formula  space group  case  theory  remark  result
Zr₅C₂N₃  R-3m  +3% biaxial strain in the (0001) plane  r2SCAN meta-GGA  -  N(E) within ~0.2 eV of EF 0.248 states/eV per atom; energy difference ΔE with respect to the unstrained lattice 34.87 meV/atom; mean in-plane stress (negative in compression) 14.40 GPa
SrHf₇  Pmm2  +2.25% biaxial strain in the (001) plane  DFT (PBE)  -  N(E) within ~0.2 eV of EF 0.903 states/eV per atom; energy difference ΔE with respect to the unstrained lattice 12.35 meV/atom; mean in-plane stress (negative in compression) 3.499 GPa
Li₄Au₂CdSn  R3m  -  r2SCAN meta-GGA  -  N(E) within ~0.2 eV of EF 0.225 states/eV per atom
Mn₂Rh₃Ni₃  P-4m2  -  DFT (PBE)  -  N(E) within ~0.2 eV of EF 1.319 states/eV per atom; spin polarization around the Fermi energy 37.01 %; largest local magnetic moment (spin contribution) 3.104 μ_B
FeB-type TiSi  -  -0.5% uniaxial strain along [010]  DFT (PBEsol)  -  N(E) within ~0.2 eV of EF 0.303 states/eV per atom; energy difference ΔE with respect to the unstrained lattice 0.285 meV/atom; axial stress under uniaxial loading (tensile positive) -1.105 GPa
SrPbRu2O6  I-42m  -  RPBE  -  N(E) within ~0.2 eV of EF 0.476 states/eV per atom; spin polarization around the Fermi energy -35.22 %; largest local magnetic moment (spin contribution) 1.261 μ_B
Li₂NbSe₂  P-4m2  -  r2SCAN meta-GGA  -  N(E) within ~0.2 eV of EF 0.972 states/eV per atom
TiTaS₃Te  P3m1  -  DFT-LDA  -  N(E) within ~0.2 eV of EF 0.734 states/eV per atom
HfTaW₂Mo₂  Imm2  -  LAK  -  N(E) within ~0.2 eV of EF 0.429 states/eV per atom
MgBi  P-6m2  +2% biaxial strain in the (0001) plane  r2SCAN meta-GGA  doubtful: it relaxed to a cell whose proportions differ from the given one's by over 8%  N(E) within ~0.2 eV of EF 0.613 states/eV per atom; Fermi-surface average of vF 8.453 10⁵ m/s; energy difference ΔE with respect to the unstrained lattice -0.493 meV/atom; mean in-plane stress (negative in compression) -0.285 GPa
HfTa₂NbC₄  Cm  -  r2SCAN+rVV10  -  N(E) within ~0.2 eV of EF 0.289 states/eV per atom
La₂RuAlO₆  P4/mmm  at 3 GPa  DFT (PBEsol)  -  N(E) within ~0.2 eV of EF 0.347 states/eV per atom
La₃Sn  Pm-3m  -  r2SCAN meta-GGA  -  N(E) within ~0.2 eV of EF 1.294 states/eV per atom; Fermi-surface average of vF 3.413 10⁵ m/s
Sn2BiTaO6  P4/mmm  -  DFT (PBEsol)  -  N(E) within ~0.2 eV of EF 0.244 states/eV per atom
ordered W₀.₅Mo₀.₅Co₃  P-6m2  +1% biaxial strain in the (0001) plane  r2SCAN meta-GGA  -  N(E) within ~0.2 eV of EF 0.671 states/eV per atom; spin polarization around the Fermi energy 17.35 %; largest local magnetic moment (spin contribution) 0.667 μ_B
NbAg  P6₃/mmc  on the lattice of NbCu  DFT (PBE)  doubtful  N(E) within ~0.2 eV of EF 0.576 states/eV per atom
LaNi₂P₂  I4/mmm  +3.6% shear strain between [110] and [001]  r2SCAN meta-GGA  -  N(E) within ~0.2 eV of EF 0.396 states/eV per atom; energy difference ΔE with respect to the unstrained lattice 6.509 meV/atom; shear stress component 3.728 GPa
TiNbO4  Cmmm  -  r2SCAN+rVV10  -  N(E) within ~0.2 eV of EF 0.574 states/eV per atom
MgCoO₂  R-3m  -  DFT (PBE)  -  N(E) within ~0.2 eV of EF 0.647 states/eV per atom; Fermi-surface average of vF 1.293 10⁵ m/s; spin polarization around the Fermi energy -100 %; largest local magnetic moment (spin contribution) 2.546 μ_B
MoAs  P6₃/mmc  -  DFT-LDA  -  N(E) within ~0.2 eV of EF 0.519 states/eV per atom; Fermi-surface average of vF 5.168 10⁵ m/s
ordered Co₂Hf₀.₅Zr₀.₅Si₂  Cmmm  +3% uniaxial strain along [010]  r2SCAN meta-GGA  -  N(E) within ~0.2 eV of EF 0.443 states/eV per atom
ThFe₂  Fd-3m  at 6 GPa  r2SCAN+rVV10  -  N(E) within ~0.2 eV of EF 1.054 states/eV per atom; spin polarization around the Fermi energy -44.95 %; largest local magnetic moment (spin contribution) 2.345 μ_B
Sr2Zr2Sb3Cl3  Amm2  on the lattice of Sr2Zr2As3Cl3  DFT (PBE)  -  N(E) within ~0.2 eV of EF 0.268 states/eV per atom
FeVS₂Se₂  P-6m2  on the lattice of FeTaS2Se2  rVV10  -  N(E) within ~0.2 eV of EF 0.612 states/eV per atom; spin polarization around the Fermi energy -50.69 %; largest local magnetic moment (spin contribution) 1.580 μ_B